PBEsol run on Au1 Pd1 Sn6 in #148 finished: formation enthalpy = -0.17 eV atom⁻¹
PET-OMat-S (machine-learned potential) run on Co4 Fe1 Mn3 in #123 finished: formation enthalpy = -0.06 eV atom⁻¹
BEEF-vdW run on Ru6 Ta1 Ti5 in #65 (remark: doubtful: it includes the strain energy of another functional's geometry) finished: formation enthalpy = -0.69 eV atom⁻¹
r2SCAN run on Y8S3 in R-3m finished: formation enthalpy = -1.21 eV atom⁻¹
OFR2 run on Au3 Lu2 Y1 in #123 finished: formation enthalpy = -0.88 eV atom⁻¹
MS-PBEl run on Y6In3O2 in I4/mmm (remark: doubtful: it includes the strain energy of another functional's geometry) finished: formation enthalpy = -1.37 eV atom⁻¹
MACE-MPA-0 (machine-learned potential) run on Ga1 Mg4 Pb1 Pt2 in #187 finished: formation enthalpy = -0.49 eV atom⁻¹
r2SCAN+D3(BJ) run on As4 S3 in #166 finished: formation enthalpy = -0.09 eV atom⁻¹
SG4 run on Ca2 Lu1 P3 Pt7 in #119 finished: formation enthalpy = -1.05 eV atom⁻¹
PET-OMat-S (machine-learned potential) run on ScIn3C3 in P63/mmc finished: formation enthalpy = 0.54 eV atom⁻¹
TM run on Ga3 In1 P2 Sb2 in #119 (remark: doubtful: it includes the strain energy of another functional's geometry) finished: formation enthalpy = -0.10 eV atom⁻¹
r2SCAN run on C3 Hf5 Si1 Ta1 in #156 finished: formation enthalpy = -0.61 eV atom⁻¹
vdW-DF-C09 run on Bi4 O9 Sc2 in #12 (remark: doubtful: it includes the strain energy of another functional's geometry) finished: formation enthalpy = -2.08 eV atom⁻¹
PBEsol run on Al1 Cu1 Ti2 in #47 finished: formation enthalpy = -0.23 eV atom⁻¹
SCAN run on Cu1 Mg2 Ni1 in #225 finished: formation enthalpy = -0.13 eV atom⁻¹
PBEsol run on Ga4 La3 Pd4 in #71 finished: formation enthalpy = -0.81 eV atom⁻¹
r2SCAN run on Ca1 O6 Sr1 Zr2 in #31 finished: formation enthalpy = -3.64 eV atom⁻¹
PBEsol run on Al5 Hf1 Rh2 in #8 finished: formation enthalpy = -0.50 eV atom⁻¹
rMS-RPBEl run on Cu1 Nd1 Sn3 in #107 (remark: not the ground state) finished: formation enthalpy = -0.32 eV atom⁻¹
r2SCAN+rVV10 run on Al6 Co5 in #71 finished: formation enthalpy = -0.47 eV atom⁻¹
PBEsol run on Ga1 In1 Na2 Se4 in #82 finished: formation enthalpy = -0.80 eV atom⁻¹
LAK run on Bi1 Sb3 Ti2 in #42 (remark: doubtful: it includes the strain energy of another functional's geometry) finished: formation enthalpy = -0.16 eV atom⁻¹
TM run on Be1 Ca3 N2 O1 in #123 finished: formation enthalpy = -1.57 eV atom⁻¹
SevenNet-0 (machine-learned potential) run on Fe7 Ni1 in #139 finished: formation enthalpy = -0.02 eV atom⁻¹